{"compound": "ZnHgNa2Br4", "space_group": "I-42m, tetragonal", "method": "HSE", "calculated least direct gap [eV]": 4.18, "calculated band gap with spin-orbit coupling [eV]": 3.64}
{"compound": "HfYLaBaO6", "space_group": "P21, monoclinic", "method": "r2SCANh", "calculated least direct gap [eV]": 5.77, "calculated band gap with spin-orbit coupling [eV]": 5.74, "density [g/cm³]": 7.14, "energy above competing phases [meV/atom]": 21}
{"compound": "Mo4VSc2MnNi2Li6O16", "space_group": "P222, orthorhombic", "method": "HSE", "calculated least direct gap [eV]": 2.88, "density [g/cm³]": 5.31, "energy above competing phases [meV/atom]": 119}
{"compound": "OsInO4", "space_group": "I41md, tetragonal", "method": "HSE", "calculated least direct gap [eV]": 1.68}
{"compound": "Sc8As2S15", "space_group": "P-1", "system": "no spin", "method": "r2SCAN+rVV10", "calculated least direct gap [eV]": 1.33}
{"compound": "RuAu2O6", "space_group": "P-4n2, tetragonal", "method": "r²SCAN", "calculated least direct gap [eV]": 0.69}
{"compound": "KSrSb", "space_group": "P4/nmm", "method": "HSE", "calculated least direct gap [eV]": 1.90}
{"compound": "Al2MgSe4", "space_group": "P-42m, tetragonal", "method": "HSE", "calculated least direct gap [eV]": 2.01}